Computed values

Calculations on an O atom (neighbours Zn at 1.94 Å (which has 4 O), In at 2.05 Å (5 O), In at 2.06 Å (5 O)) in a-InGaZnO<sub>4</sub> (cooling rate 270 K/ps) (defect-free quenched configuration #2, spectral broadening 1 eV, measured ZnO peak used as the energy calibration standard) with LAK with a full core hole on r2SCAN geometries (remark: such values missed their lab check; a learned potential made the glass) yield an oxygen K-edge XAS onset (0.25 Mb cross-section threshold) of 530.98 eV, an absorption-weighted mean photon energy ⟨E⟩ at the O K edge from 528 to 548 eV of 538.58 eV, an energy position of peak 1 of 4 in the O K-edge X-ray absorption near-edge structure of 533.0 eV, an O K-edge absorption peak energy (2nd of 4 peaks) of 536.1 eV, an O K-edge XANES peak position (peak 3 of 4) of 544.9 eV and an O K-edge XAS peak position (4th of 4 peaks) of 546.8 eV.
Calculations on an O atom (neighbours Ga at 1.86 Å (which has 4 O), Zn at 2.09 Å (4 O), In at 2.13 Å (5 O), In at 2.39 Å (6 O)) in amorphous oxide with a metal composition of In:Ga:Zn = 1:3:2 (defect-free quenched configuration #2, spectral broadening 1 eV, measured ZnO peak used as the energy calibration standard) with r2SCAN with a full core hole (remark: such values missed their lab check; a learned potential made the glass) yield an oxygen K-edge XAS onset (0.25 Mb cross-section threshold) of 532.25 eV, an absorption-weighted mean photon energy ⟨E⟩ at the O K edge from 528 to 548 eV of 538.43 eV, an energy position of peak 1 of 2 in the O K-edge X-ray absorption near-edge structure of 534.2 eV and an O K-edge absorption peak energy (2nd of 2 peaks) of 536.2 eV.
Calculations on the O atom (of those within 4 Å) whose 1s level changes most at an O vacancy (charge +2) in amorphous oxide with a metal composition of In:Ga:Zn = 4:1:1 with LAK with a full core hole on r2SCAN geometries (remark: such values missed their lab check; a learned potential made the glass; some sites include a lasting rearrangement of the glass) yield an average oxygen K-edge X-ray absorption threshold of 16 sites, taken where the cross section reaches 0.25 Mb with 1 eV broadening and calibration against the measured peak of ZnO of 531.36 eV, an O K-edge XANES onset energy (minimum across 16 sites, 0.25 Mb cross-section criterion, 1 eV broadening, energy scale aligned with the measured ZnO peak) of 530.02 eV, an O K-edge onset (σ = 0.25 Mb, 1 eV broadening, calibrated to expt. ZnO peak, max. of 16 sites) of 532.25 eV, an O K-edge onset std. dev. (1σ, 16 sites) of 0.59 eV, an average O K-edge XAS onset for the 3 atoms with 2 In and 1 Ga nearest neighbors (σ<sub>abs</sub> = 0.25 Mb, 1 eV broadening, calibrated against the measured peak of ZnO) of 531.73 eV and a mean O K-edge absorption onset over the 3 sites bonded to 2 In, 1 Ga and 1 Zn (cross-section threshold 0.25 Mb, 1 eV broadening, calibrated to the measured ZnO peak) of 531.34 eV.
Calculations on an O atom (neighbours Zn at 1.92 Å (which has 4 O), In at 2.23 Å (6 O), In at 2.24 Å (5 O), In at 2.38 Å (6 O)) in amorphous In-Zn-O with In:Zn = 1:3 (defect-free quenched configuration #2, spectral broadening 1 eV, measured ZnO peak used as the energy calibration standard) with r2SCAN with half a core hole (remark: such values missed their lab check; a learned potential made the glass) yield an oxygen K-edge XAS onset (0.25 Mb cross-section threshold) of 531.34 eV, an absorption-weighted mean photon energy ⟨E⟩ at the O K edge from 528 to 548 eV of 538.15 eV, an energy position of peak 1 of 2 in the O K-edge X-ray absorption near-edge structure of 533.3 eV and an O K-edge absorption peak energy (2nd of 2 peaks) of 538.1 eV.
Calculations on an O atom (neighbours Zn at 1.96 Å (which has 4 O), Zn at 2.02 Å (5 O), In at 2.13 Å (6 O), In at 2.16 Å (6 O)) in amorphous oxide with a metal composition of In:Ga:Zn = 5:1:3 (defect-free quenched configuration #2, spectral broadening 1 eV, measured ZnO peak used as the energy calibration standard) with LAK with a full core hole on r2SCAN geometries (remark: such values missed their lab check; a learned potential made the glass) yield an oxygen K-edge XAS onset (0.25 Mb cross-section threshold) of 531.91 eV, an absorption-weighted mean photon energy ⟨E⟩ at the O K edge from 528 to 548 eV of 538.41 eV, an energy position of peak 1 of 2 in the O K-edge X-ray absorption near-edge structure of 535.3 eV and an O K-edge absorption peak energy (2nd of 2 peaks) of 537.4 eV.
With r2SCAN with half a core hole, we obtain for an O atom (neighbours In at 2.12 Å (which has 5 O), In at 2.19 Å (6 O), In at 2.22 Å (6 O), Ga at 2.22 Å (5 O)) in amorphous In-Ga-O with In:Ga = 1:1 (defect-free quenched configuration #2, spectral broadening 1 eV, measured ZnO peak used as the energy calibration standard) (remark: such values missed their lab check; a learned potential made the glass) an oxygen K-edge XAS onset (0.25 Mb cross-section threshold) of 531.13 eV, an absorption-weighted mean photon energy ⟨E⟩ at the O K edge from 528 to 548 eV of 538.42 eV, an energy position of peak 1 of 2 in the O K-edge X-ray absorption near-edge structure of 532.7 eV and an O K-edge absorption peak energy (2nd of 2 peaks) of 539.6 eV.
With r2SCAN with a full core hole, we obtain for an O atom (neighbours In at 2.08 Å (which has 5 O), Ga at 2.11 Å (5 O), In at 2.18 Å (5 O), In at 2.25 Å (6 O)) in amorphous oxide with a metal composition of In:Ga:Zn = 2:1:2 (defect-free quenched configuration #3, spectral broadening 1 eV, measured ZnO peak used as the energy calibration standard) (remark: such values missed their lab check; a learned potential made the glass) an oxygen K-edge XAS onset (0.25 Mb cross-section threshold) of 531.48 eV, an absorption-weighted mean photon energy ⟨E⟩ at the O K edge from 528 to 548 eV of 538.18 eV, an energy position of peak 1 of 2 in the O K-edge X-ray absorption near-edge structure of 532.7 eV and an O K-edge absorption peak energy (2nd of 2 peaks) of 539.8 eV.
Calculations on an O atom (neighbours In at 2.12 Å (which has 4 O), In at 2.14 Å (5 O), In at 2.17 Å (6 O)) in a-In<sub>2</sub>O<sub>3</sub> (defect-free quenched configuration #3, spectral broadening 1 eV, measured ZnO peak used as the energy calibration standard) with LAK with a full core hole on r2SCAN geometries (remark: such values missed their lab check; a learned potential made the glass) yield an oxygen K-edge XAS onset (0.25 Mb cross-section threshold) of 531.10 eV, an absorption-weighted mean photon energy ⟨E⟩ at the O K edge from 528 to 548 eV of 538.02 eV, an energy position of peak 1 of 4 in the O K-edge X-ray absorption near-edge structure of 533.1 eV, an O K-edge absorption peak energy (2nd of 4 peaks) of 536.7 eV, an O K-edge XANES peak position (peak 3 of 4) of 538.7 eV and an O K-edge XAS peak position (4th of 4 peaks) of 546.4 eV.
With r2SCAN with half a core hole, we obtain for an O atom (neighbours Zn at 1.93 Å (which has 4 O), In at 2.04 Å (5 O), In at 2.13 Å (6 O)) in amorphous In-Zn-O with In:Zn = 1:1 (defect-free quenched configuration #1, spectral broadening 1 eV, measured ZnO peak used as the energy calibration standard) (remark: such values missed their lab check; a learned potential made the glass) an oxygen K-edge XAS onset (0.25 Mb cross-section threshold) of 531.22 eV, an absorption-weighted mean photon energy ⟨E⟩ at the O K edge from 528 to 548 eV of 538.47 eV, an energy position of peak 1 of 4 in the O K-edge X-ray absorption near-edge structure of 533.0 eV, an O K-edge absorption peak energy (2nd of 4 peaks) of 534.6 eV, an O K-edge XANES peak position (peak 3 of 4) of 538.5 eV and an O K-edge XAS peak position (4th of 4 peaks) of 547.3 eV.
With r2SCAN with a full core hole, we obtain for an O atom (of a hydroxyl; neighbours Ga at 1.92 Å (which has 4 O), Zn at 2.09 Å (4 O), Zn at 2.14 Å (4 O); H at 1.004 Å; 1.0 Å from the defect) at interstitial H (charge +1; as a hydroxyl; nearest metals Ga at 2.5 Å, Zn at 2.5 Å, Zn at 2.5 Å, Zn at 2.6 Å and Zn at 2.9 Å) in amorphous oxide with a metal composition of In:Ga:Zn = 1:1:4 (spectral broadening 1 eV, measured ZnO peak used as the energy calibration standard) (remark: such values missed their lab check; a learned potential made the glass) an oxygen K-edge XAS onset (0.25 Mb cross-section threshold) of 534.19 eV, an absorption-weighted mean photon energy ⟨E⟩ at the O K edge from 528 to 548 eV of 539.35 eV, an energy position of peak 1 of 2 in the O K-edge X-ray absorption near-edge structure of 537.6 eV and an O K-edge absorption peak energy (2nd of 2 peaks) of 539.7 eV.
Calculations on an O atom (neighbours In at 2.11 Å (which has 6 O), In at 2.13 Å (6 O), In at 2.19 Å (6 O), In at 2.37 Å (6 O)) in amorphous oxide with a metal composition of In:Ga:Zn = 3:1:1 (defect-free quenched configuration #3, spectral broadening 1 eV, measured ZnO peak used as the energy calibration standard) with r2SCAN with half a core hole (remark: such values missed their lab check; a learned potential made the glass) yield an oxygen K-edge XAS onset (0.25 Mb cross-section threshold) of 531.42 eV, an absorption-weighted mean photon energy ⟨E⟩ at the O K edge from 528 to 548 eV of 538.58 eV, an energy position of peak 1 of 4 in the O K-edge X-ray absorption near-edge structure of 533.5 eV, an O K-edge absorption peak energy (2nd of 4 peaks) of 537.4 eV, an O K-edge XANES peak position (peak 3 of 4) of 541.1 eV and an O K-edge XAS peak position (4th of 4 peaks) of 545.6 eV.
With r2SCAN with half a core hole, we obtain for an O atom (of a hydroxyl; neighbours Ga at 1.86 Å (which has 4 O), Ga at 1.92 Å (6 O); H at 0.996 Å; 1.0 Å from the defect) at interstitial H (charge +1; as a hydroxyl; nearest metals Ga at 2.3 Å, Ga at 2.4 Å, Ga at 2.6 Å, Zn at 2.7 Å and In at 2.7 Å) in amorphous oxide with a metal composition of In:Ga:Zn = 2:2:1 (spectral broadening 1 eV, measured ZnO peak used as the energy calibration standard) (remark: such values missed their lab check; a learned potential made the glass) an oxygen K-edge XAS onset (0.25 Mb cross-section threshold) of 535.08 eV, an absorption-weighted mean photon energy ⟨E⟩ at the O K edge from 528 to 548 eV of 540.73 eV, an energy position of peak 1 of 2 in the O K-edge X-ray absorption near-edge structure of 537.0 eV and an O K-edge absorption peak energy (2nd of 2 peaks) of 541.2 eV.
With r2SCAN with a full core hole, we obtain for a random O atom in amorphous oxide with a metal composition of In:Ga:Zn = 2:1:1 (no defects introduced) (remark: such values missed their lab check; a learned potential made the glass) a mean O K-edge absorption onset over the 4 sites bonded to 3 In (cross-section threshold 0.25 Mb, 1 eV broadening, calibrated to the measured ZnO peak) of 531.07 eV, an average O K-edge XAS onset for the 5 atoms with 3 In and 1 Zn nearest neighbors (σ<sub>abs</sub> = 0.25 Mb, 1 eV broadening, calibrated against the measured peak of ZnO) of 531.67 eV, a mean O K-edge absorption onset over the 5 sites bonded to 4 In (cross-section threshold 0.25 Mb, 1 eV broadening, calibrated to the measured ZnO peak) of 531.50 eV, an average O K-edge XAS onset for the 3 atoms with 1 In and 2 Ga nearest neighbors (σ<sub>abs</sub> = 0.25 Mb, 1 eV broadening, calibrated against the measured peak of ZnO) of 532.38 eV, an intensity-weighted mean energy of O K-edge absorption in the 528–548 eV range, averaged over 32 sites, with spectra broadened by 1 eV and calibrated to the measured peak of ZnO of 538.42 eV and an O K-edge NEXAFS centroid position over 528–548 eV, lowest among 32 sites, after broadening by 1 eV and aligning to the peak measured for ZnO of 538.07 eV.
With r2SCAN with a full core hole, we obtain for an O atom (of a hydroxyl; neighbours In at 2.20 Å (which has 6 O), In at 2.27 Å (6 O), In at 2.37 Å (5 O); H at 0.977 Å; 0.98 Å from the defect) at interstitial H (charge +1; as a hydroxyl; nearest metals In at 2.5 Å, In at 2.7 Å, In at 2.7 Å, In at 2.9 Å and In at 3.2 Å) in amorphous In-Ga-O with In:Ga = 3:1 (spectral broadening 1 eV, measured ZnO peak used as the energy calibration standard) (remark: such values missed their lab check; a learned potential made the glass) an oxygen K-edge XAS onset (0.25 Mb cross-section threshold) of 533.41 eV, an absorption-weighted mean photon energy ⟨E⟩ at the O K edge from 528 to 548 eV of 539.18 eV, an energy position of peak 1 of 3 in the O K-edge X-ray absorption near-edge structure of 536.0 eV, an O K-edge absorption peak energy (2nd of 3 peaks) of 540.5 eV and an O K-edge XANES peak position (peak 3 of 3) of 546.1 eV.
Calculations on an O atom (neighbours In at 2.16 Å (which has 5 O), In at 2.18 Å (5 O), In at 2.29 Å (6 O), In at 2.32 Å (7 O)) in amorphous oxide with a metal composition of In:Ga:Zn = 10:1:1 (defect-free quenched configuration #2, spectral broadening 1 eV, measured ZnO peak used as the energy calibration standard) with LAK with a full core hole on r2SCAN geometries (remark: such values missed their lab check; a learned potential made the glass) yield an oxygen K-edge XAS onset (0.25 Mb cross-section threshold) of 531.66 eV, an absorption-weighted mean photon energy ⟨E⟩ at the O K edge from 528 to 548 eV of 537.77 eV, an energy position of peak 1 of 2 in the O K-edge X-ray absorption near-edge structure of 533.5 eV and an O K-edge absorption peak energy (2nd of 2 peaks) of 537.0 eV.
Calculations on an O atom (of a hydroxyl; neighbours In at 2.11 Å (which has 5 O), In at 2.14 Å (6 O); H at 0.988 Å; 0.99 Å from the defect) at interstitial H (charge +1; as a hydroxyl; nearest metals In at 2.4 Å, In at 2.6 Å, In at 2.8 Å, In at 2.9 Å and In at 3.4 Å) in amorphous oxide with a metal composition of In:Ga:Zn = 3:1:2 (spectral broadening 1 eV, measured ZnO peak used as the energy calibration standard) with r2SCAN with a full core hole (remark: such values missed their lab check; a learned potential made the glass) yield an oxygen K-edge XAS onset (0.25 Mb cross-section threshold) of 533.17 eV, an absorption-weighted mean photon energy ⟨E⟩ at the O K edge from 528 to 548 eV of 539.36 eV and an O K-edge XAS peak position (only peak) of 537.4 eV.
With LAK with a full core hole on r2SCAN geometries, we obtain for an O atom (neighbours Ga at 1.84 Å (which has 4 O), Zn at 1.94 Å (5 O), Zn at 2.31 Å (5 O), In at 2.34 Å (6 O)) in amorphous oxide with a metal composition of In:Ga:Zn = 1:3:6 (defect-free quenched configuration #1, spectral broadening 1 eV, measured ZnO peak used as the energy calibration standard) (remark: such values missed their lab check; a learned potential made the glass) an oxygen K-edge XAS onset (0.25 Mb cross-section threshold) of 531.75 eV, an absorption-weighted mean photon energy ⟨E⟩ at the O K edge from 528 to 548 eV of 538.51 eV, an energy position of peak 1 of 5 in the O K-edge X-ray absorption near-edge structure of 533.4 eV, an O K-edge absorption peak energy (2nd of 5 peaks) of 535.1 eV, an O K-edge XANES peak position (peak 3 of 5) of 537.2 eV and an O K-edge XAS peak position (4th of 5 peaks) of 539.3 eV.
With r2SCAN with half a core hole, we obtain for an O atom (neighbours Zn at 1.98 Å (which has 5 O), In at 2.08 Å (5 O), In at 2.18 Å (6 O), Zn at 2.38 Å (5 O)) in amorphous oxide with a metal composition of In:Ga:Zn = 5:1:6 (defect-free quenched configuration #1, spectral broadening 1 eV, measured ZnO peak used as the energy calibration standard) (remark: such values missed their lab check; a learned potential made the glass) an oxygen K-edge XAS onset (0.25 Mb cross-section threshold) of 531.36 eV, an absorption-weighted mean photon energy ⟨E⟩ at the O K edge from 528 to 548 eV of 538.38 eV, an energy position of peak 1 of 3 in the O K-edge X-ray absorption near-edge structure of 533.5 eV, an O K-edge absorption peak energy (2nd of 3 peaks) of 535.9 eV and an O K-edge XANES peak position (peak 3 of 3) of 543.2 eV.
Calculations on an O atom (of a hydroxyl; neighbours Zn at 1.93 Å (which has 4 O), Zn at 2.05 Å (5 O), Zn at 2.06 Å (4 O); H at 0.984 Å; 0.98 Å from the defect) at interstitial H (charge +1; as a hydroxyl; nearest metals Zn at 2.3 Å, Zn at 2.6 Å, Zn at 2.6 Å, In at 2.7 Å and In at 2.8 Å) in amorphous oxide with a metal composition of In:Ga:Zn = 1:1:2 (spectral broadening 1 eV, measured ZnO peak used as the energy calibration standard) with LAK with a full core hole on r2SCAN geometries (remark: such values missed their lab check; a learned potential made the glass) yield an oxygen K-edge XAS onset (0.25 Mb cross-section threshold) of 533.86 eV, an absorption-weighted mean photon energy ⟨E⟩ at the O K edge from 528 to 548 eV of 539.69 eV and an O K-edge XAS peak position (only peak) of 538.7 eV.
With LAK with a full core hole on r2SCAN geometries, we obtain for an O atom (neighbours Zn at 1.99 Å (which has 4 O), In at 2.20 Å (5 O), In at 2.21 Å (6 O), In at 2.28 Å (6 O)) in amorphous oxide with a metal composition of In:Ga:Zn = 4:2:3 (defect-free quenched configuration #4, spectral broadening 1 eV, measured ZnO peak used as the energy calibration standard) (remark: such values missed their lab check; a learned potential made the glass) an oxygen K-edge XAS onset (0.25 Mb cross-section threshold) of 531.35 eV, an absorption-weighted mean photon energy ⟨E⟩ at the O K edge from 528 to 548 eV of 538.17 eV, an energy position of peak 1 of 3 in the O K-edge X-ray absorption near-edge structure of 532.7 eV, an O K-edge absorption peak energy (2nd of 3 peaks) of 537.3 eV and an O K-edge XANES peak position (peak 3 of 3) of 540.0 eV.
Calculations on an O atom (neighbours Ga at 1.81 Å (which has 5 O), Ga at 1.84 Å (4 O), Ga at 1.88 Å (5 O)) in amorphous Ga2O3 (defect-free, quenched sample 1, 1 eV broadening, energy scale calibrated to ZnO's measured peak) with r2SCAN with a full core hole (remark: such values missed their lab check; a learned potential made the glass) yield an oxygen K-edge XAS onset (0.25 Mb cross-section threshold) of 533.45 eV, an absorption-weighted mean photon energy ⟨E⟩ at the O K edge from 528 to 548 eV of 538.96 eV, an energy position of peak 1 of 2 in the O K-edge X-ray absorption near-edge structure of 535.2 eV and an O K-edge absorption peak energy (2nd of 2 peaks) of 537.7 eV.
With r2SCAN with a full core hole, we obtain for the mean spectrum of 32 random O atoms in amorphous oxide with a metal composition of In:Ga:Zn = 1:2:1 (non-defective, convolved with a 1 eV broadening function, energies calibrated using the peak observed for ZnO) (remark: such values missed their lab check; a learned potential made the glass) an oxygen K-edge XAS onset (0.25 Mb cross-section threshold) of 532.15 eV, an absorption-weighted mean photon energy ⟨E⟩ at the O K edge from 528 to 548 eV of 538.60 eV and an O K-edge XAS peak position (only peak) of 534.3 eV.